Relaxed structures from a DFT study of Rh at the coincidence interface of Mo(001) with TiN(001)

They can include metastable forms and reference structures, such as a clean host or a free molecule. Learned potentials proposed many of the starting structures, and made any amorphous part.

A periodic cell (Mo73N36RhTi36), relaxed in r2SCAN with the first 26 atoms held:
146
Lattice="6.3013 6.3013 0 -6.3013 6.3013 0 -0.3913 -0.3913 23.6406" pbc="T T T"
Ti 0.128 2.231 19.224
N -2.032 6.373 19.151
Ti 2.118 4.221 19.257
N -4.114 4.291 19.339
Ti 0.077 6.375 19.267
Ti -2.03 8.482 19.267
Ti 2.101 8.51 19.252
Ti 0.106 10.506 19.252
Ti -2.035 4.213 19.351
N 0.045 4.298 19.352
N 4.235 4.281 19.358
N 2.178 6.338 19.358
Ti -4.191 6.37 19.351
Ti 4.269 6.372 19.354
N 0.043 8.448 19.354
N -4.107 8.45 19.352
N 0.029 0.049 19.465
N -2.054 2.132 19.465
Mo -3.588 4.816 21.495
Mo -0.289 4.812 21.5
Mo 2.977 5.08 21.509
Mo -3.592 8.115 21.5
Mo -0.277 8.128 21.508
Mo -0.518 1.585 21.584
Mo 3.044 7.966 21.555
Mo -0.438 11.449 21.555
Mo 0.066 2.17 0.992
Mo -3.09 5.316 0.978
Mo 0.052 5.321 0.974
Mo 3.193 5.296 0.978
Mo -3.083 8.458 0.975
Mo 0.047 8.452 0.976
Mo 3.189 8.467 0.996
Mo 0.062 11.595 0.996
Mo -1.523 3.74 2.529
Mo 1.63 3.735 2.522
Mo -4.666 6.882 2.528
Mo -1.521 6.884 2.51
Mo 1.621 6.883 2.526
Mo -1.522 10.026 2.527
Mo 1.628 10.033 2.535
Mo 4.776 6.88 2.577
Mo 0.053 2.158 4.117
Mo -3.094 5.311 4.132
Mo 0.056 5.316 4.132
Mo 3.204 5.307 4.13
Mo -3.09 8.461 4.133
Mo 0.051 8.457 4.144
Mo 3.196 8.462 4.14
Mo 0.056 11.601 4.139
Mo -1.531 3.738 5.671
Mo 1.631 3.735 5.669
Mo -4.669 6.873 5.67
Mo -1.523 6.883 5.695
Mo 1.633 6.879 5.695
Mo 4.77 6.875 5.691
Mo -1.525 10.039 5.696
Mo 1.631 10.036 5.694
Mo 0.059 2.162 7.197
Mo -3.085 5.319 7.271
Mo 3.201 5.302 7.276
Mo 0.056 5.352 7.29
Mo 3.189 8.438 7.292
Mo -3.054 8.46 7.29
Mo 0.057 8.462 7.277
Mo 0.035 11.593 7.294
Mo -1.399 3.598 8.743
Mo 1.528 3.632 8.744
Mo -4.807 7.004 8.742
Mo 4.869 6.972 8.813
Mo 1.728 10.132 8.807
Mo -1.625 6.781 8.885
Mo 1.729 6.784 8.872
Mo -1.62 10.131 8.873
Mo 0.029 8.431 10.027
Mo 0.109 2.209 10.533
Mo 0.073 5.678 10.636
Mo -2.736 8.478 10.627
Mo 2.657 8.598 10.72
Mo 0.194 11.065 10.717
Mo -2.198 4.357 11.001
Mo 2.317 4.424 10.966
Mo -4.045 6.206 11.001
Rh 4.164 6.271 11.026
Ti 0.058 8.462 12.598
N 0.06 6.341 12.833
N -2.064 8.464 12.829
N 0.051 2.153 12.867
N 2.167 8.46 12.876
N 0.056 10.571 12.875
Ti 0.026 0.106 12.964
Ti -1.996 2.129 12.966
Ti 2.099 2.171 12.965
Ti -4.193 4.211 13.019
Ti 0.067 4.2 12.965
N -2.036 4.26 13.023
N 2.169 4.273 13.014
N -4.145 6.368 13.023
Ti -1.984 6.421 12.986
Ti 2.142 6.411 12.987
Ti -1.993 10.546 12.985
N 4.256 6.359 13.091
Ti -2.037 4.257 15.048
Ti -4.147 6.367 15.047
N -2.044 6.361 15.036
Ti 0.058 6.379 15.038
Ti -2.024 8.463 15.038
N 0.056 8.461 15.023
N -2.053 2.162 15.082
Ti 0.057 2.161 15.107
N -4.142 4.263 15.08
N 0.059 4.271 15.069
Ti 2.158 4.26 15.059
N 4.26 4.26 15.059
N -6.242 6.352 15.083
N 2.157 6.364 15.06
Ti 4.261 6.363 15.108
N -4.134 8.463 15.069
Ti 2.135 8.461 15.061
Ti 0.055 10.539 15.06
Ti 0.042 0.056 17.245
Ti -2.047 2.144 17.246
N 0.056 2.16 17.187
N -2.044 4.249 17.205
Ti -4.125 4.28 17.188
Ti 0.038 4.283 17.196
N 2.158 4.262 17.183
Ti 4.259 4.286 17.206
N -4.155 6.362 17.206
Ti -2.049 6.356 17.183
N 0.065 6.365 17.178
Ti 2.181 6.361 17.206
N 4.262 6.366 17.231
Ti -4.123 8.443 17.196
Ti 0.043 8.448 17.198
N -2.04 8.47 17.177
N 2.158 8.463 17.182
N 0.058 10.562 17.182
Mo -1.914 6.492 22.947
Mo 1.239 3.342 22.991
Mo -1.911 3.366 23.027
Mo -5.039 6.495 23.026
Mo 1.221 6.496 22.988
Mo -1.909 9.627 22.989
Mo 1.23 9.635 23.001
Mo 4.383 6.486 23.176

A periodic cell (Mo73N36RhTi36), relaxed in r2SCAN with the first 26 atoms held:
146
Lattice="6.3013 6.3013 0 -6.3013 6.3013 0 -0.3913 -0.3913 23.6406" pbc="T T T"
Ti 0.128 2.231 19.224
N -2.032 6.373 19.151
Ti 2.118 4.221 19.257
N -4.114 4.291 19.339
Ti 0.077 6.375 19.267
Ti -2.03 8.482 19.267
Ti 2.101 8.51 19.252
Ti 0.106 10.506 19.252
Ti -2.035 4.213 19.351
N 0.045 4.298 19.352
N 4.235 4.281 19.358
N 2.178 6.338 19.358
Ti -4.191 6.37 19.351
Ti 4.269 6.372 19.354
N 0.043 8.448 19.354
N -4.107 8.45 19.352
N 0.029 0.049 19.465
N -2.054 2.132 19.465
Mo -3.588 4.816 21.495
Mo -0.289 4.812 21.5
Mo 2.977 5.08 21.509
Mo -3.592 8.115 21.5
Mo -0.277 8.128 21.508
Mo -0.518 1.585 21.584
Mo 3.044 7.966 21.555
Mo -0.438 11.449 21.555
Mo 0.068 2.171 0.991
Mo -3.088 5.318 0.978
Mo 0.056 5.32 0.974
Mo 3.194 5.296 0.979
Mo -3.082 8.46 0.976
Mo 0.048 8.452 0.976
Mo 3.19 8.468 0.996
Mo 0.064 11.595 0.996
Mo -1.519 3.743 2.528
Mo 1.635 3.737 2.521
Mo -4.661 6.884 2.528
Mo -1.517 6.886 2.507
Mo 1.624 6.884 2.527
Mo -1.518 10.027 2.526
Mo 1.632 10.035 2.536
Mo 4.782 6.883 2.578
Mo 0.059 2.163 4.117
Mo -3.096 5.306 4.131
Mo 0.054 5.317 4.13
Mo 3.205 5.306 4.13
Mo -3.088 8.458 4.132
Mo 0.056 8.46 4.144
Mo 3.199 8.458 4.141
Mo 0.055 11.602 4.14
Mo -1.525 3.743 5.67
Mo 1.64 3.743 5.673
Mo -4.661 6.879 5.669
Mo -1.521 6.882 5.685
Mo 1.638 6.88 5.695
Mo 4.78 6.881 5.688
Mo -1.522 10.04 5.696
Mo 1.632 10.035 5.701
Mo 0.054 2.157 7.197
Mo -3.101 5.3 7.27
Mo 0.079 5.327 7.292
Mo 3.212 5.312 7.28
Mo -3.076 8.481 7.293
Mo 0.05 8.453 7.277
Mo 3.166 8.459 7.29
Mo 0.057 11.568 7.29
Mo -1.379 3.618 8.743
Mo -4.787 7.023 8.74
Mo 4.888 6.99 8.747
Mo 1.548 3.649 8.809
Mo -1.616 6.79 8.806
Mo 1.732 6.789 8.87
Mo -1.61 10.131 8.873
Mo 1.74 10.141 8.883
Mo 0.091 8.488 10.029
Mo 0.008 2.103 10.537
Mo 2.85 8.447 10.629
Mo 0.046 11.249 10.631
Mo -0.075 5.869 10.722
Mo -2.551 8.328 10.713
Mo -2.145 4.413 10.998
Rh 2.252 4.361 11.025
Mo 4.1 6.202 10.97
Mo -3.994 6.261 11
Ti 0.059 8.466 12.6
N 2.18 8.46 12.846
N 0.055 10.585 12.846
N 0.059 2.163 12.867
N 0.059 6.354 12.864
N -2.052 8.465 12.861
Ti 0.048 0.117 12.962
Ti -1.987 2.153 12.96
Ti 2.111 2.194 12.97
Ti -4.202 4.201 12.999
Ti 0.09 4.214 12.97
N -2.043 4.256 13.021
N -4.15 6.362 13.022
Ti -1.994 6.411 13.007
Ti 2.109 6.382 12.989
N 4.249 6.353 13.017
Ti -2.025 10.514 12.989
N 2.164 4.268 13.085
Ti -2.042 4.252 15.046
Ti -4.153 6.362 15.046
Ti 0.061 6.385 15.038
Ti -2.02 8.467 15.038
N 0.062 8.467 15.023
N -2.051 2.159 15.082
Ti 0.059 2.163 15.107
N -4.142 4.263 15.063
N 0.055 4.272 15.07
Ti 2.158 4.261 15.103
N 4.263 4.264 15.061
N -6.246 6.354 15.083
N -2.045 6.361 15.052
N 2.16 6.367 15.061
Ti 4.26 6.363 15.06
N -4.133 8.46 15.07
Ti 2.139 8.466 15.063
Ti 0.059 10.544 15.063
Ti 0.039 0.057 17.245
Ti -2.047 2.142 17.245
N 0.056 2.161 17.187
N -2.044 4.249 17.205
Ti -4.126 4.28 17.177
Ti 0.035 4.283 17.196
N 2.16 4.263 17.19
Ti 4.264 4.292 17.206
N -4.156 6.361 17.206
Ti -2.051 6.354 17.188
N 0.065 6.367 17.181
Ti 2.187 6.367 17.205
N 4.263 6.367 17.224
Ti -4.123 8.44 17.196
N -2.039 8.471 17.18
Ti 0.047 8.451 17.198
N 2.159 8.464 17.18
N 0.059 10.563 17.18
Mo -1.912 6.492 22.946
Mo 1.241 3.345 22.991
Mo -1.909 3.367 23.027
Mo -5.038 6.496 23.027
Mo 1.222 6.497 22.988
Mo -1.907 9.628 22.988
Mo 1.232 9.637 23
Mo 4.383 6.486 23.177

A periodic cell (Mo73N36RhTi36), relaxed in r2SCAN with the first 26 atoms held:
146
Lattice="6.3013 6.3013 0 -6.3013 6.3013 0 -0.3913 -0.3913 23.6406" pbc="T T T"
Ti 0.128 2.231 19.224
N -2.032 6.373 19.151
Ti 2.118 4.221 19.257
N -4.114 4.291 19.339
Ti 0.077 6.375 19.267
Ti -2.03 8.482 19.267
Ti 2.101 8.51 19.252
Ti 0.106 10.506 19.252
Ti -2.035 4.213 19.351
N 0.045 4.298 19.352
N 4.235 4.281 19.358
N 2.178 6.338 19.358
Ti -4.191 6.37 19.351
Ti 4.269 6.372 19.354
N 0.043 8.448 19.354
N -4.107 8.45 19.352
N 0.029 0.049 19.465
N -2.054 2.132 19.465
Mo -3.588 4.816 21.495
Mo -0.289 4.812 21.5
Mo 2.977 5.08 21.509
Mo -3.592 8.115 21.5
Mo -0.277 8.128 21.508
Mo -0.518 1.585 21.584
Mo 3.044 7.966 21.555
Mo -0.438 11.449 21.555
Mo 0.068 2.172 0.991
Mo -3.088 5.318 0.978
Mo 0.055 5.322 0.973
Mo 3.194 5.297 0.98
Mo -3.082 8.458 0.975
Mo 0.048 8.454 0.976
Mo 3.19 8.469 0.996
Mo 0.066 11.597 0.996
Mo -1.519 3.744 2.53
Mo 1.634 3.735 2.521
Mo -4.66 6.882 2.529
Mo -1.516 6.888 2.509
Mo 1.626 6.883 2.527
Mo -1.52 10.03 2.525
Mo 1.63 10.034 2.536
Mo 4.783 6.884 2.576
Mo 0.06 2.161 4.118
Mo -3.094 5.311 4.13
Mo 0.054 5.319 4.131
Mo 3.203 5.311 4.132
Mo -3.088 8.463 4.132
Mo 0.056 8.46 4.144
Mo 3.199 8.464 4.141
Mo 0.056 11.604 4.14
Mo -1.519 3.736 5.672
Mo 1.643 3.742 5.669
Mo -4.664 6.879 5.674
Mo -1.523 6.882 5.692
Mo 1.634 6.886 5.697
Mo 4.775 6.873 5.686
Mo -1.521 10.04 5.689
Mo 1.635 10.039 5.698
Mo 0.055 2.164 7.198
Mo -3.089 5.309 7.283
Mo 3.196 5.32 7.267
Mo 0.055 5.356 7.289
Mo -3.076 8.441 7.293
Mo 0.051 8.465 7.279
Mo 3.166 8.463 7.289
Mo 0.078 11.596 7.293
Mo -1.414 3.636 8.741
Mo 1.512 3.6 8.744
Mo 4.922 7.007 8.749
Mo -4.755 6.976 8.807
Mo -1.618 10.136 8.806
Mo -1.61 6.793 8.873
Mo 1.739 6.78 8.883
Mo 1.734 10.134 8.868
Mo 0.096 8.435 10.03
Mo 0.002 2.21 10.533
Mo 0.047 5.681 10.636
Mo 2.849 8.476 10.628
Mo -2.543 8.607 10.723
Mo -0.082 11.052 10.726
Mo -2.204 4.42 10.964
Mo 2.312 4.363 11.002
Mo 4.16 6.206 11.007
Rh -4.048 6.267 11.019
Ti 0.061 8.463 12.604
N 0.057 6.341 12.832
N 2.181 8.462 12.846
N 0.058 2.153 12.867
N -2.051 8.462 12.864
N 0.057 10.571 12.88
Ti 0.086 0.107 12.964
Ti 2.11 2.133 12.971
Ti -1.987 2.168 12.961
Ti -4.195 4.242 12.989
Ti 0.052 4.201 12.966
N -2.053 4.272 13.005
N 2.151 4.262 13.031
Ti -2.023 6.413 12.979
Ti 2.102 6.422 12.998
N 4.259 6.369 13.035
Ti -1.996 10.516 13.019
N -4.141 6.357 13.075
Ti -2.045 4.259 15.041
N -2.041 6.362 15.032
Ti 0.061 6.381 15.037
Ti -2.02 8.464 15.038
N 0.062 8.461 15.024
N -2.051 2.163 15.082
Ti 0.059 2.16 15.107
N -4.142 4.26 15.06
N 0.054 4.271 15.07
Ti 2.151 4.258 15.067
N 4.259 4.264 15.081
N -6.246 6.353 15.083
Ti -4.147 6.361 15.085
N 2.16 6.364 15.064
Ti 4.262 6.369 15.067
N -4.134 8.462 15.07
Ti 2.139 8.463 15.064
Ti 0.059 10.541 15.062
Ti 0.037 0.058 17.247
Ti -2.047 2.144 17.244
N 0.056 2.161 17.187
N -2.044 4.25 17.205
Ti -4.122 4.275 17.187
Ti 0.037 4.282 17.195
N 2.158 4.263 17.184
Ti 4.258 4.291 17.207
N -4.154 6.36 17.21
Ti -2.046 6.354 17.189
N 0.065 6.365 17.178
Ti 2.184 6.364 17.196
N 4.262 6.367 17.225
Ti -4.123 8.445 17.195
Ti 0.047 8.449 17.199
N -2.039 8.471 17.18
N 2.159 8.464 17.18
N 0.059 10.562 17.183
Mo -1.913 6.492 22.947
Mo 1.242 3.345 22.991
Mo -1.909 3.367 23.028
Mo -5.038 6.496 23.028
Mo 1.222 6.498 22.989
Mo -1.906 9.627 22.989
Mo 1.233 9.638 23
Mo 4.383 6.487 23.177

A periodic cell (Mo73N36RhTi36), relaxed in r2SCAN with the first 26 atoms held:
146
Lattice="6.3013 6.3013 0 -6.3013 6.3013 0 -0.3913 -0.3913 23.6406" pbc="T T T"
Ti 0.128 2.231 19.224
N -2.032 6.373 19.151
Ti 2.118 4.221 19.257
N -4.114 4.291 19.339
Ti 0.077 6.375 19.267
Ti -2.03 8.482 19.267
Ti 2.101 8.51 19.252
Ti 0.106 10.506 19.252
Ti -2.035 4.213 19.351
N 0.045 4.298 19.352
N 4.235 4.281 19.358
N 2.178 6.338 19.358
Ti -4.191 6.37 19.351
Ti 4.269 6.372 19.354
N 0.043 8.448 19.354
N -4.107 8.45 19.352
N 0.029 0.049 19.465
N -2.054 2.132 19.465
Mo -3.588 4.816 21.495
Mo -0.289 4.812 21.5
Mo 2.977 5.08 21.509
Mo -3.592 8.115 21.5
Mo -0.277 8.128 21.508
Mo -0.518 1.585 21.584
Mo 3.044 7.966 21.555
Mo -0.438 11.449 21.555
Mo 0.068 2.171 0.989
Mo -3.088 5.319 0.981
Mo 0.055 5.321 0.975
Mo 3.194 5.297 0.982
Mo -3.083 8.46 0.977
Mo 0.048 8.453 0.976
Mo 3.191 8.469 0.998
Mo 0.064 11.596 0.997
Mo -1.521 3.745 2.531
Mo 1.634 3.738 2.523
Mo -4.662 6.883 2.531
Mo -1.518 6.887 2.515
Mo 1.623 6.884 2.533
Mo -1.52 10.029 2.532
Mo 1.63 10.035 2.541
Mo 4.779 6.883 2.579
Mo 0.057 2.163 4.106
Mo -3.095 5.31 4.139
Mo 0.055 5.322 4.131
Mo 3.205 5.309 4.139
Mo -3.085 8.461 4.132
Mo 0.054 8.461 4.144
Mo 3.195 8.462 4.14
Mo 0.056 11.601 4.141
Mo -1.53 3.746 5.676
Mo 1.642 3.747 5.673
Mo -4.661 6.874 5.674
Mo -1.524 6.882 5.704
Mo 1.636 6.882 5.706
Mo 4.767 6.872 5.691
Mo -1.524 10.041 5.707
Mo 1.633 10.039 5.709
Mo 0.057 2.161 7.147
Mo -3.094 5.312 7.299
Mo 0.056 5.334 7.295
Mo 3.207 5.309 7.295
Mo -3.072 8.463 7.295
Mo 0.053 8.459 7.26
Mo 3.184 8.461 7.294
Mo 0.056 11.589 7.296
Mo -1.347 3.567 8.76
Mo 1.462 3.568 8.76
Mo -4.84 7.056 8.757
Mo 4.951 7.056 8.762
Mo -1.618 6.789 8.876
Mo 1.732 6.784 8.872
Mo -1.621 10.135 8.875
Mo 1.735 10.137 8.87
Mo 0.061 8.466 9.979
Mo 0.062 5.701 10.634
Mo -2.719 8.465 10.624
Mo 2.825 8.46 10.63
Mo 0.057 11.232 10.628
Rh 0.063 2.16 10.806
Mo -2.189 4.402 10.981
Mo 2.3 4.41 10.983
Mo -4.004 6.212 10.98
Mo 4.115 6.217 10.989
Ti 0.061 8.463 12.545
N 0.058 6.355 12.824
N -2.051 8.462 12.82
N 2.166 8.46 12.837
N 0.056 10.57 12.838
N 0.055 2.158 12.943
Ti 0.057 0.109 12.978
Ti -1.994 2.16 12.979
Ti 2.107 2.162 12.983
Ti -4.203 4.2 13.005
Ti 0.059 4.208 12.983
N -2.042 4.261 13.003
N 2.159 4.262 13.011
N -4.144 6.362 13.003
Ti -1.983 6.422 12.991
Ti 2.101 6.421 13.006
N 4.259 6.362 13.015
Ti -1.984 10.504 13.004
Ti -2.038 4.255 15.043
Ti -4.149 6.364 15.044
N -2.045 6.36 15.035
Ti 0.06 6.386 15.038
Ti -2.018 8.465 15.038
N 0.06 8.464 15.035
N -2.052 2.16 15.084
Ti 0.056 2.16 15.148
N -4.141 4.264 15.064
N 0.056 4.272 15.072
Ti 2.153 4.256 15.062
N 4.259 4.265 15.065
N -6.243 6.353 15.084
N 2.162 6.362 15.066
Ti 4.265 6.367 15.063
N -4.132 8.46 15.071
Ti 2.135 8.464 15.063
Ti 0.058 10.539 15.063
Ti 0.041 0.054 17.242
Ti -2.05 2.143 17.241
N 0.057 2.16 17.194
Ti -4.126 4.279 17.174
N -2.045 4.25 17.206
Ti 0.038 4.286 17.193
N 2.159 4.263 17.184
Ti 4.26 4.287 17.193
N -4.154 6.36 17.207
Ti -2.049 6.356 17.181
N 0.066 6.366 17.179
Ti 2.183 6.364 17.192
N 4.261 6.366 17.226
Ti -4.119 8.442 17.192
Ti 0.045 8.45 17.2
N -2.039 8.471 17.179
N 2.158 8.464 17.182
N 0.059 10.562 17.182
Mo -1.914 6.492 22.95
Mo 1.24 3.344 22.992
Mo -1.91 3.367 23.029
Mo -5.039 6.496 23.029
Mo 1.223 6.497 22.992
Mo -1.908 9.629 22.991
Mo 1.232 9.637 23.003
Mo 4.384 6.488 23.179

A slab (Mo74N36RhTi36), relaxed in r2SCAN with the first 26 atoms held:
147
Lattice="6.3013 6.3013 0 -6.3013 6.3013 0 0 0 35.49" pbc="T T F"
Ti 0.128 2.231 12.841
N -2.032 6.373 12.768
Ti 2.118 4.221 12.874
Ti 0.077 6.375 12.884
Ti -2.03 8.482 12.884
Ti 2.101 8.51 12.869
Ti 0.106 10.506 12.869
Ti -2.035 4.213 12.968
N -4.114 4.291 12.956
N 0.045 4.298 12.969
N 4.235 4.281 12.975
N 2.178 6.338 12.975
Ti -4.191 6.37 12.968
Ti 4.269 6.372 12.971
N 0.043 8.448 12.971
N -4.107 8.45 12.969
N 0.029 0.049 13.082
N -2.054 2.132 13.082
Mo -3.588 4.816 15.112
Mo -0.289 4.812 15.117
Mo 2.977 5.08 15.126
Mo -3.592 8.115 15.117
Mo -0.277 8.128 15.126
Mo -0.518 1.585 15.201
Mo 3.044 7.966 15.172
Mo -0.438 11.449 15.172
N 0.052 2.156 6.526
N -2.043 4.259 6.495
N 2.16 4.264 6.509
N -4.146 6.362 6.495
N 0.057 6.362 6.499
N 4.257 6.362 6.512
N -2.044 8.463 6.498
N 2.162 8.458 6.517
N 0.053 10.567 6.517
Ti 0.056 0.06 6.684
Ti -2.044 2.161 6.684
Ti 2.158 2.158 6.675
Ti -4.143 4.262 6.677
Ti 0.055 4.263 6.675
Ti 4.256 4.261 6.678
Ti -2.045 6.361 6.652
Ti 2.158 6.36 6.679
Ti 0.056 8.46 6.673
N -2.045 6.361 8.646
N 0.056 0.061 8.691
N -2.043 2.16 8.691
Ti 0.06 2.164 8.718
N 2.158 2.157 8.674
N -4.142 4.264 8.68
Ti -2.045 4.257 8.668
N 0.053 4.263 8.674
Ti 2.15 4.254 8.69
N 4.259 4.261 8.679
Ti -4.149 6.361 8.668
Ti 0.061 6.362 8.677
N 2.158 6.363 8.679
Ti 4.259 6.363 8.691
Ti -2.043 8.465 8.676
N 0.055 8.46 8.669
Ti 2.152 8.468 8.702
Ti 0.062 10.557 8.701
Ti 0.039 0.058 10.831
Ti -2.046 2.144 10.833
N 0.057 2.162 10.809
N -2.043 4.249 10.832
Ti -4.121 4.285 10.79
Ti 0.038 4.279 10.781
N 2.155 4.259 10.808
Ti 4.254 4.294 10.809
Ti -2.057 6.348 10.799
N -4.156 6.362 10.831
N 0.064 6.363 10.81
Ti 2.19 6.358 10.807
Ti -4.126 8.443 10.781
N -2.042 8.47 10.81
Ti 0.047 8.452 10.769
N 2.158 8.463 10.813
N 0.058 10.563 10.813
N 4.263 6.367 10.853
Mo 1.241 3.348 16.611
Mo -1.91 3.367 16.647
Mo -5.041 6.497 16.65
Mo -1.914 6.492 16.561
Mo 1.223 6.499 16.608
Mo -1.908 9.629 16.605
Mo 1.231 9.638 16.623
Mo 4.382 6.488 16.804
Mo -3.482 4.926 18.233
Mo -0.34 4.932 18.231
Mo 2.799 4.908 18.235
Mo -3.477 8.07 18.231
Mo -0.345 8.062 18.229
Mo 2.793 8.079 18.249
Mo -0.33 11.203 18.249
Mo -0.328 1.781 18.258
Mo 1.236 3.346 19.791
Mo -1.915 3.354 19.794
Mo -5.058 6.494 19.797
Mo -1.915 6.498 19.767
Mo 1.228 6.493 19.791
Mo -1.918 9.639 19.779
Mo 1.234 9.644 19.803
Mo 4.386 6.495 19.852
Mo -0.34 1.77 21.396
Mo -3.489 4.92 21.379
Mo -0.342 4.92 21.386
Mo 2.809 4.917 21.391
Mo -3.49 8.07 21.386
Mo -0.345 8.069 21.38
Mo 2.81 8.072 21.39
Mo -0.34 11.219 21.387
Mo -1.915 3.343 22.937
Mo 1.234 3.349 22.945
Mo -5.07 6.496 22.941
Mo -1.915 6.494 22.946
Mo -1.92 9.646 22.933
Mo 1.234 6.498 22.963
Mo 4.382 6.494 22.973
Mo 1.233 9.642 22.973
Mo -0.358 1.767 24.533
Mo -3.491 4.91 24.52
Mo -0.353 4.931 24.544
Mo 2.816 4.928 24.542
Mo -3.474 8.065 24.533
Mo -0.34 8.074 24.531
Mo 2.804 8.074 24.531
Mo -0.343 11.209 24.52
Mo -1.934 3.343 26.114
Mo 1.233 3.367 26.08
Mo -5.069 6.486 26.067
Mo -1.909 6.514 26.14
Mo 1.231 6.492 26.116
Mo 4.372 6.513 26.148
Mo -1.903 9.643 26.11
Mo 1.232 9.627 26.163
Mo -0.424 4.838 27.64
Mo 2.881 4.827 27.639
Mo -3.52 4.972 27.582
Mo -0.44 8.135 27.58
Mo 2.887 8.129 27.574
Mo -0.302 11.283 27.582
Mo -0.27 1.774 27.662
Mo -3.559 8.067 27.659
Rh 1.228 6.444 28.761
Mo 1.227 3.414 28.954
Mo -5.065 6.535 28.977

A slab (Mo73N36RhTi36), relaxed in r2SCAN with the first 26 atoms held:
146
Lattice="6.3013 6.3013 0 -6.3013 6.3013 0 0 0 35.49" pbc="T T F"
Ti 0.128 2.231 12.841
N -2.032 6.373 12.768
Ti 2.118 4.221 12.874
Ti 0.077 6.375 12.884
Ti -2.03 8.482 12.884
Ti 2.101 8.51 12.869
Ti 0.106 10.506 12.869
Ti -2.035 4.213 12.968
N -4.114 4.291 12.956
N 0.045 4.298 12.969
N 4.235 4.281 12.975
N 2.178 6.338 12.975
Ti -4.191 6.37 12.968
Ti 4.269 6.372 12.971
N 0.043 8.448 12.971
N -4.107 8.45 12.969
N 0.029 0.049 13.082
N -2.054 2.132 13.082
Mo -3.588 4.816 15.112
Mo -0.289 4.812 15.117
Mo 2.977 5.08 15.126
Mo -3.592 8.115 15.117
Mo -0.277 8.128 15.126
Mo -0.518 1.585 15.201
Mo 3.044 7.966 15.172
Mo -0.438 11.449 15.172
N 0.052 2.156 6.526
N -2.043 4.259 6.495
N 2.16 4.264 6.509
N -4.146 6.362 6.495
N 0.057 6.362 6.499
N 4.258 6.362 6.512
N -2.044 8.463 6.499
N 2.162 8.458 6.517
N 0.053 10.567 6.518
Ti 0.056 0.06 6.685
Ti -2.045 2.161 6.684
Ti 2.158 2.158 6.675
Ti -4.143 4.263 6.677
Ti 0.055 4.262 6.675
Ti 4.256 4.261 6.679
Ti -2.044 6.361 6.652
Ti 2.158 6.361 6.679
Ti 0.056 8.46 6.673
N -2.045 6.361 8.646
N 0.056 0.061 8.691
N -2.043 2.16 8.691
Ti 0.06 2.164 8.718
N 2.158 2.157 8.674
N -4.142 4.264 8.68
Ti -2.045 4.257 8.668
N 0.053 4.262 8.674
Ti 2.15 4.254 8.69
N 4.259 4.261 8.679
Ti -4.149 6.361 8.668
Ti 0.061 6.362 8.676
N 2.157 6.363 8.679
Ti 4.259 6.363 8.692
Ti -2.043 8.465 8.676
N 0.055 8.46 8.669
Ti 2.152 8.468 8.702
Ti 0.062 10.557 8.701
Ti 0.039 0.058 10.831
Ti -2.046 2.143 10.833
N 0.057 2.162 10.809
N -2.043 4.249 10.832
Ti -4.121 4.285 10.79
Ti 0.038 4.279 10.782
N 2.155 4.259 10.807
Ti 4.254 4.294 10.809
Ti -2.057 6.348 10.799
N -4.156 6.362 10.831
N 0.064 6.363 10.81
Ti 2.19 6.358 10.807
Ti -4.126 8.443 10.781
N -2.042 8.47 10.81
Ti 0.046 8.452 10.769
N 2.159 8.463 10.813
N 0.058 10.563 10.813
N 4.263 6.367 10.853
Mo 1.242 3.347 16.614
Mo -1.912 6.492 16.563
Mo 1.224 6.5 16.613
Mo -1.906 9.628 16.61
Mo 1.232 9.637 16.623
Mo -1.909 3.366 16.652
Mo -5.039 6.496 16.652
Mo 4.384 6.487 16.807
Mo -3.48 4.925 18.235
Mo -0.336 4.93 18.229
Mo 2.802 4.906 18.233
Mo -3.474 8.068 18.232
Mo -0.343 8.061 18.231
Mo 2.797 8.078 18.246
Mo -0.326 11.201 18.25
Mo -0.325 1.778 18.256
Mo 1.239 3.343 19.791
Mo -1.911 3.351 19.803
Mo -5.055 6.492 19.798
Mo -1.911 6.496 19.767
Mo 1.232 6.49 19.797
Mo -1.914 9.636 19.787
Mo 1.239 9.644 19.805
Mo 4.391 6.493 19.854
Mo -0.338 1.769 21.389
Mo -3.484 4.919 21.382
Mo -0.337 4.92 21.378
Mo 2.813 4.915 21.385
Mo -3.484 8.067 21.384
Mo -0.339 8.067 21.387
Mo 2.814 8.068 21.379
Mo -0.335 11.216 21.389
Mo 1.24 3.344 22.942
Mo -5.063 6.491 22.944
Mo -1.908 6.496 22.947
Mo -1.915 3.342 22.955
Mo 1.237 6.497 22.98
Mo 4.387 6.492 22.972
Mo -1.908 9.64 22.953
Mo 1.236 9.639 22.981
Mo -0.36 1.768 24.527
Mo -3.481 4.905 24.52
Mo -0.346 4.935 24.531
Mo 2.818 4.928 24.518
Mo -3.455 8.067 24.538
Mo -0.324 8.067 24.548
Mo 2.807 8.069 24.504
Mo -0.345 11.202 24.532
Mo -1.921 3.329 26.148
Mo 1.236 3.342 26.064
Mo -5.066 6.491 26.063
Mo -1.925 6.457 26.114
Mo -1.925 9.676 26.115
Mo 1.277 6.473 26.155
Mo 4.379 6.507 26.15
Mo 1.279 9.662 26.155
Rh -0.389 8.067 27.453
Mo 2.805 8.07 27.503
Mo -0.237 1.771 27.642
Mo 2.776 4.831 27.582
Mo -0.29 4.885 27.59
Mo -3.518 4.994 27.582
Mo -0.284 11.263 27.591
Mo -3.527 8.066 27.66
Mo 1.26 3.362 28.956
Mo -5.034 6.475 28.954
